With DFT (PBEsol), we obtain for the (100) surface of Tl2CdGeS4 (I-42m) (7.7 Å film) an ionization potential of 6.03 eV.
With HSE12s, we obtain for the (100) surface of Na2BaSiSe4 (I-42m) (7.4 Å film) an ionization potential of 6.49 eV.
With r2SCAN+D3(BJ), we obtain for the (100) surface of Cd2STe (Pmn21) (8.7 Å film) an ionization potential of 5.87 eV.
Calculations on the (010) surface of Sc2InN3 (Pmmn) (4.5 Å film) with DFT (PBEsol) yield an ionization potential of 3.91 eV.
With hybrid DFT (HSE06), we obtain for a (010)-oriented monoclinic CdZn$_{3}$S$_{3}$Te surface (No. 8) (5.9 Å thick layer) an ionization potential of 6.29 eV.
With DFT (PBEsol), we obtain for the (110) surface of Ba2Nb2O7 (C2/m) (18.6 Å film) an ionization potential of 6.19 eV.
Calculations on a (11$\bar{2}$0)-oriented rhombohedral Rb$_{4}$SSe surface (No. 166) (8.3 Å thick layer) with hybrid DFT (HSE06) yield an ionization potential of 3.82 eV.
With DFT (PBEsol), we obtain for the (010) surface of In2Ga3N3As2 (Cm) (3.6 Å film) an ionization potential of 5.28 eV.
With DFT (r2SCAN), we obtain for a (010)-oriented monoclinic Cd$_{2}$OS surface (No. 8) (7.7 Å thick layer) an ionization potential of 6.03 eV.
With r2SCAN+D3(BJ), we obtain for a sheet of monoclinic As$_{2}$S$_{2}$Se (No. 14) (1 monolayer) an ionization potential of 5.87 eV.
Calculations on a sheet of rhombohedral MgBi$_{2}$Te$_{4}$ (No. 166) (2L) with r2SCAN+D3(BJ) yield an ionization potential of 5.11 eV.
Calculations on a sheet of ZnPS3 with DFT (PBEsol) yield an ionization potential of 6.36 eV.
Calculations on a (11$\bar{2}$0)-oriented trigonal ScInN$_{2}$ surface (No. 156) (3.6 Å thick layer) with DFT (PBEsol) yield an ionization potential of 4.51 eV.
With DFT (PBEsol), we obtain for a (010)-oriented orthorhombic cesium selenide surface (No. 43) (14.4 Å thick layer) an ionization potential of 2.64 eV.
With DFT (r2SCAN), we obtain for a (100)-oriented monoclinic Ga$_{3}$Al$_{2}$P$_{5}$ surface (No. 5) (12.9 Å thick layer) an ionization potential of 5.08 eV.
Calculations on a (010)-oriented orthorhombic In$_{2}$AlSb$_{3}$ surface (No. 44) (20.3 Å thick layer) with DFT (r2SCAN) yield an ionization potential of 4.79 eV.
Calculations on a (11$\bar{2}$0)-oriented rhombohedral RaRhF$_{6}$ surface (No. 166) (7.6 Å thick layer) with DFT (r2SCAN) yield an ionization potential of 7.30 eV.
Calculations on a (100)-oriented monoclinic rubidium tin trichloride surface (No. 11) (16.5 Å thick layer) with PBEsol+D3 yield an ionization potential of 5.69 eV.
With mTASK, we obtain for a (001)-oriented monoclinic AuAlS$_{2}$ surface (No. 15) (11.7 Å thick layer) an ionization potential of 5.71 eV.
Calculations on a sheet of HfPtS3Se with HSEsol (remark: doubtful) yield an ionization potential of 6.64 eV.
Calculations on a (100)-oriented tetragonal B$_{5}$N$_{4}$P surface (No. 82) (9.0 Å thick layer) with DFT (r2SCAN) yield an ionization potential of 5.36 eV.
Calculations on a (11$\bar{2}$0)-oriented rhombohedral In$_{5}$NP$_{3}$As surface (No. 160) (6.1 Å thick layer) with hybrid DFT (HSE06) yield an ionization potential of 5.59 eV.
Calculations on a (110)-oriented orthorhombic MgCdTe$_{2}$ surface (No. 26) (11.9 Å thick layer) with DFT (r2SCAN) yield an ionization potential of 5.82 eV.
With vdW-DF-cx, we obtain for a (010)-oriented orthorhombic lithium zirconate surface (No. 65) (4.7 Å thick layer) an ionization potential of 5.74 eV.
Calculations on a (110)-oriented tetragonal tantalum nitride surface (No. 109) (17.4 Å thick layer) with MS0 yield an ionization potential of 3.08 eV.
With rVV10, we obtain for a sheet of orthorhombic silicon monosulfide (No. 36) (2L) an ionization potential of 5.03 eV.
With mTASK, we obtain for the (001) surface of Sr2SiO4 (Fddd) (6.4 Å film) an ionization potential of 5.66 eV.
Calculations on the (010) surface of In3As2Sb (Cmc21) (11.4 Å film) with DFT (LDA) yield an ionization potential of 4.97 eV.
With HISS, we obtain for a (11$\bar{2}$0)-oriented rhombohedral Sn$_{4}$GeTe$_{5}$ surface (No. 166) (6.6 Å thick layer) (remark: doubtful: the cells may differ in a second way, such as a distortion that only some of them made, so their differences needn't come from the stated change) an ionization potential of 4.74 eV.
With DFT (r2SCAN), we obtain for the (110) surface of LiCdBO3 (P-1) (8.8 Å film) an ionization potential of 5.51 eV.
With hybrid DFT (HSE06), we obtain for a (100) film of BaMgAsF (about 11 Å thick (on the ordered crystal's own axes), with P for the outermost As) an ionization potential of 4.03 eV.
Calculations on a (110)-oriented orthorhombic AgIn$_{2}$SbTe$_{2}$ surface (No. 36) (13.7 Å thick layer) with DFT (PBEsol) yield an ionization potential of 4.50 eV.